Computed values

SevenNet-l3i5 (machine-learned potential) run on Sc3S2 (R-3m), +2.4% uniaxial strain along [0001], other dimensions held finished: energy difference ΔE with respect to the unstrained lattice = 5.059 meV/atom, axial stress under uniaxial loading (tensile positive) = 3.400 GPa
B1WC run on ilmenite-type MgTiO₃ finished: computed smallest direct gap = 5.220 eV [measured: band gap = 3.7 eV (298 K)]
BEEF-vdW run on RbAgF₂ (R3̄m) finished: m_e* = 0.96 m_0
DFT-PBEsol run on MgZn₂SSe₂ (I4̄m2) finished: lowest optical phonon frequency at Γ (imaginary shown as negative) = 65.09 cm-1, average electronic part of the relative permittivity = 6.012, orientation-averaged phonon thermal conductivity at 300 K = 11.28 W m⁻¹ K⁻¹, in-plane (⊥ c) lattice thermal conductivity at 300 K = 13.07 W m⁻¹ K⁻¹, isotopically pure lattice thermal conductivity κ_pure at 300 K, averaged over x, y and z = 11.77 W m⁻¹ K⁻¹, directionally averaged long-wavelength refractive index = 2.452
HISS run on Ti₃InO (Pm3̄m) finished: DOS within ~0.4 eV of E_F = 0.304 states/eV per atom, spin polarisation in the vicinity of the Fermi level = 79.06 %, maximum site-projected spin moment = 1.178 μB
DFT-r2SCAN run on BaPdGe3 (I4mm), -2% uniaxial strain along [110] finished: lowest optical phonon frequency at Γ (imaginary shown as negative) = 98.02 cm-1
MS-B86bl run on CV₂ (P3̄m1), uniaxial strain ε = +2.4% along [112̄0] finished: DOS within ~0.2 eV of E_F = 0.492 states/eV per atom, mean carrier speed at the Fermi energy = 3.057 10⁵ m/s, energy difference ΔE with respect to the unstrained lattice = 3.607 meV/atom, axial stress under uniaxial loading (tensile positive) = 3.073 GPa
DFT-HSE06 run on Mg₃AsClI₂ (Pm) finished: computed band gap = 2.43 eV
MS2 run on SbCu (P6₃/mmc) finished: computed band gap = 0.00 eV
DFT-PBEsol run on Ba₂LuAgO₄ (P4/mmm) finished: B_0 = 85 GPa
MACE-MPA-0+D3(BJ) (machine-learned potential) run on SrCa₃Cd₂O₆ (C2) finished: transverse elastic wave velocity in the polycrystal = 3.429 km/s, Debye temperature derived from elastic moduli = 470.4 K
SevenNet-l3i5 (machine-learned potential) run on Mg₂SnSiAs₄ (I4̄) finished: elastic stiffness constant C44 = 21.12 GPa, Poisson's ratio (Voigt–Reuss–Hill average) = 0.359, aggregate compressional wave velocity V_P = 4.406 km/s, transverse elastic wave velocity in the polycrystal = 2.066 km/s, Debye temperature derived from elastic moduli = 232.5 K
PET-OMat-S (machine-learned potential) run on ZrNbMo₂N₄ (Pmm2) finished: Voigt–Reuss–Hill shear modulus = 162.9 GPa, Hill-averaged Young's modulus = 415.2 GPa, Poisson's ratio (Voigt–Reuss–Hill average) = 0.274, aggregate compressional wave velocity V_P = 7.897 km/s, transverse elastic wave velocity in the polycrystal = 4.406 km/s, Debye temperature derived from elastic moduli = 663.1 K
rev-vdW-DF2 run on Ba₂CrNbO₆ (Fm3̄m) (remark: not the ground state) finished: computed band gap = 0.74 eV
DFT-HSE06 run on ZrSe (P6₃/mmc) (remark: doubtful: it includes the strain energy of another functional's geometry) finished: E_form = -1.46 eV atom⁻¹
MACE-MPA-0 (machine-learned potential) run on Ta₂AsP (R3m) finished: E_form = -0.54 eV atom⁻¹
DFT-HSE06 run on Be4CdTe5 (I-4m2), +1.6% uniaxial strain along [001] finished: lowest optical phonon frequency at Γ (imaginary shown as negative) = 42.63 cm-1
DFT-HSE06 run on Ga4P3As (P-43m), on the lattice of Ga4P3Sb finished: computed band gap = 1.83 eV [measured: GaP0.75As0.25 (alloy, F-43m): band gap = 2.12 eV (300 K, indirect, single-crystal epitaxial film, optical measurement)]
DFT-PBEsol run on NaNbO₃ (P4mm) finished: lowest optical phonon frequency at Γ (imaginary shown as negative) = -53.28 cm-1
DFT-PBEsol run on HfPtNiZn (F-43m), +2% biaxial strain in the (111) plane finished: average volume per atom = 15.2 Å³ per atom
HSEsol run on Sr3BAsO3 (P63/mmc), on the lattice of Ca3BAsO3 finished: computed smallest direct gap = 2.962 eV
EAM (force field) run on AgNi₇ (P4/mmm) finished: lowest optical phonon frequency at Γ (imaginary shown as negative) = 62.18 cm-1
DFT-HSE06 run on Pb₃SnSe₄ (R3̄m), -3% biaxial strain parallel to (0001) finished: energy difference ΔE with respect to the unstrained lattice = 13.18 meV/atom, average in-plane stress (tensile positive) = -2.390 GPa
DFT-PBEsol run on RbLaIn₂I₆ (R3) finished: harmonic mean of the directional hole effective masses = 0.658 m_0, Voigt–Reuss–Hill shear modulus = 2.02 GPa, Hill-averaged Young's modulus = 5.71 GPa, elastic stiffness constant C11 = 15.00 GPa, elastic stiffness constant C12 = 12.56 GPa, elastic stiffness constant C13 = 8.55 GPa